Calculated properties

At the RPBE ΔSCF on r²SCAN+rVV10 geometries level, a Cl atom (bonded to W, and to Al of the surface; Cl-W 2.47 Å, Cl-surface Al 2.34 Å; one of 2 alike) of intact adsorbed WCl6 on clean NiAl(110) surface (areal coverage of 1.08 per square nanometer) (remark: its lab check passed, but had no case like this; partly dissociated, with a bond stretched by over 18%; may be in another magnetic state; at best metastable, as a reacted form is lower) shows a core-level Cl 2p3/2 binding energy (from the Fermi level, calibrated to one measured line) of 198.77 eV.

At the r²SCAN ΔSCF on r²SCAN+rVV10 geometries level, a Cl atom (bonded to Hf, and to Al of the surface; accepting an H bond from O; one of 2 alike) of intact adsorbed HfCl4 on hydroxylated α-Al2O3(1-102), with 4.1 terminal OH and 4.1 bridging OH per nm² (coverage 0.82 per nm²) (remark: its lab check passed, but had no case like this; a bond of the surface opens) shows a core-level Cl 2p3/2 binding energy (from the vacuum level of the adsorbate-free surface, calibrated to one measured line) of 203.64 eV.

At the PBEsol ΔSCF on r²SCAN+rVV10 geometries level, a Cl atom (bonded to Si, and to 2 Hf of the surface; one of 2 alike) of intact adsorbed SiCl4 on bare m-HfO₂(001) surface (areal coverage of 0.95 per square nanometer) (remark: its lab check passed, but had no case like this; the surface is metastable, as it has a lower form; at best metastable, as a reacted form is lower) shows a core-level Cl 2p3/2 binding energy (from the vacuum level of the adsorbate-free surface, calibrated to one measured line) of 204.68 eV.

According to r²SCAN ΔSCF on r²SCAN+rVV10 geometries, a Cl atom (bonded to Si, and to Zr of the surface; Cl-Si 2.15 Å, Cl-surface Zr 2.81 Å) of intact adsorbed SiHCl3 on bare m-ZrO₂(1̄11) surface (areal coverage of 0.75 per square nanometer) (remark: its lab check passed, but had no case like this; at best metastable, as a reacted form is lower) has a core-level Cl 2p3/2 binding energy (from the vacuum level of the adsorbate-free surface, calibrated to one measured line) of 204.97 eV.

According to PBEsol ΔSCF on r²SCAN+rVV10 geometries, a Cl atom (in C2H6AlCl; bonded to Al, and to Si of the surface) of reacted AlMe2Cl (turned into C2H6AlClF (with F from the slab, on Si)) on Si(111), with one F on each top Si atom (coverage 0.87 per nm²) (remark: its lab check passed, but had no case like this; an idealized termination; other products may be lower) has a core-level Cl 2p3/2 binding energy (from the vacuum level of the adsorbate-free surface, calibrated to one measured line) of 205.91 eV.

According to PBEsol ΔSCF on r²SCAN+rVV10 geometries, a Cl atom (bonded to Si) of intact adsorbed SiMeCl3 on clean (111) surface of rhodium (areal coverage of 1.01 per square nanometer) (remark: its lab check passed, but had no case like this; at best metastable, as a reacted form is lower; the hole is probably overscreened in this small cell; a charge-transfer final state, so the main line may lie higher) has a core-level Cl 2p3/2 binding energy (from the Fermi level, calibrated to one measured line) of 200.33 eV.

At the PBEsol ΔSCF on r²SCAN+rVV10 geometries level, a Cl atom (in Cl3Si; bonded to Si) of the adsorbed product of the step SiCl3* → SiCl2* + Cl* (earlier: Si2Cl6 dissociates at its bond to SiCl3; SiCl3 = trichlorosilyl) on clean TiN(100) surface (areal coverage of 0.86 per square nanometer) (remark: its lab check passed, but had no case like this; the program warned about the relaxation's electronic state; the product may have lower forms; a charge-transfer final state, so the main line may lie higher) shows a core-level Cl 2p3/2 binding energy (from the Fermi level, calibrated to one measured line) of 199.64 eV.

According to r²SCAN ΔSCF on r²SCAN+rVV10 geometries, a Cl atom (in ClMoO2; bonded to Mo) of the adsorbed product of the step Ge-H* + MoO2Cl2 → Ge-MoO2Cl* + HCl on Ge(111) slab with every first-layer Ge singly terminated by H (areal coverage of 0.80 per square nanometer) (remark: its lab check passed, but had no case like this; the product may have lower forms; less sure, as electrons probably drifted into a level that the hole pulls down) has a core-level Cl 2p3/2 binding energy (from the vacuum level of the adsorbate-free surface, calibrated to one measured line) of 204.00 eV.

At the PBEsol ΔSCF on r²SCAN+rVV10 geometries level, a Cl atom (bonded to Ti of the surface; one of 3 alike) of reacted WCl6 (split into Cl3W (on Si and Ti) and 3 × Cl (on Ti)) on pristine (001) facet of C54-type TiSi₂ (areal coverage of 0.64 per square nanometer) (remark: its lab check passed, but had no case like this; the thin slab distorts; the surface is metastable, as it has a lower form; other products may be lower) shows a core-level Cl 2p3/2 binding energy (from the Fermi level, calibrated to one measured line) of 197.94 eV.

At the r²SCAN ΔSCF on r²SCAN+rVV10 geometries level, a Cl atom (bonded to Hf; Cl-Hf 2.31 Å) of intact adsorbed HfCl4 on clean β-Ga₂O₃(010) surface (areal coverage of 0.73 per square nanometer) (remark: its lab check passed, but had no case like this; the surface is metastable, as it has a lower form; at best metastable, as a reacted form is lower; a bond of the surface opens) shows a core-level Cl 2p3/2 binding energy (from the vacuum level of the adsorbate-free surface, calibrated to one measured line) of 204.56 eV.

At the PBEsol ΔSCF on r²SCAN+rVV10 geometries level, a Cl atom (bonded to Ge of the surface) of reacted ClF3 (split into Cl (on Ge) and 3 × F (on Si)) on clean p(2×2)-reconstructed Si₀.₅Ge₀.₅(100) surface with asymmetric dimers (areal coverage of 0.82 per square nanometer) (remark: one random arrangement of the alloy; other products may be lower) shows a core-level Cl 2p3/2 binding energy (from the vacuum level of the adsorbate-free surface, calibrated to one measured line) of 203.21 eV.

At the HSE06 ΔSCF on r²SCAN+rVV10 geometries level, a Cl atom (in AlCl; bonded to Al) of the adsorbed product of the step O-H* + O-AlMeCl* → (O)2AlCl* + CH4 (earlier: AlMe2Cl monomer binds at O-H and loses Me as CH4) on am-Ta₂O₅ with a surface OH concentration of 4.7 per nm² (areal coverage of 0.79 per square nanometer) (remark: its lab check passed, but had no case like this; one small patch, and a learned potential made the glass; the surface is metastable, as it has a lower form; the product may have lower forms) shows a core-level Cl 2p3/2 binding energy (from the vacuum level of the adsorbate-free surface, calibrated to one measured line) of 204.24 eV.

According to PBEsol ΔSCF on r²SCAN+rVV10 geometries, a Cl atom (bonded to Si, and to Ga of the surface; Cl-Si 2.13 Å, Cl-surface Ga 2.53 Å; one of 2 alike) of intact adsorbed Si2Cl6 on bare GaN(10-10) (coverage 1.01 per nm²) (remark: its lab check passed, but had no case like this; partly dissociated, with a bond stretched by over 18%; at best metastable, as a reacted form is lower) has a core-level Cl 2p3/2 binding energy (from the vacuum level of the adsorbate-free surface, calibrated to one measured line) of 205.30 eV.

According to PBEsol ΔSCF on r²SCAN+rVV10 geometries, a Cl atom (in Cl4Si2; bonded to Si; one of 4 alike) of the adsorbed product of the step N-Si(SiCl3)Cl2* + H → N-Si(SiCl3)Cl* + HCl (earlier: Si2Cl6 binds at N-H and loses Cl as HCl; SiCl3 = trichlorosilyl) on β-Si₃N₄(0001) surface with 6.0 NH₂ and 6.0 NH groups per nm² (areal coverage of 0.67 per square nanometer) (remark: its lab check passed, but had no case like this; the product may have lower forms) has a core-level Cl 2p3/2 binding energy (from the vacuum level of the adsorbate-free surface, calibrated to one measured line) of 204.41 eV.

At the RPBE ΔSCF on r²SCAN+rVV10 geometries level, a Cl atom (in Cl3Mo; bonded to Mo, and to 2 Cu of the surface) of the adsorbed product of the step MoCl4* → MoCl3* + Cl* (earlier: MoCl5 dissociates at its bond to Cl) on clean (111) surface of copper (areal coverage of 1.14 per square nanometer) (remark: its lab check passed, but had no case like this; the product may have lower forms) shows a core-level Cl 2p3/2 binding energy (from the Fermi level, calibrated to one measured line) of 198.56 eV.

At the PBEsol ΔSCF on r²SCAN+rVV10 geometries level, a Cl atom (in Cl2Si; bonded to Si; one of 2 alike) of reacted SiH2Cl2 (split into Cl2Si (on Pt) and 2 × H (on Pt)) on clean (111) surface of platinum (areal coverage of 0.94 per square nanometer) (remark: its lab check passed, but had no case like this; other products may be lower) shows a core-level Cl 2p3/2 binding energy (from the Fermi level, calibrated to one measured line) of 198.71 eV.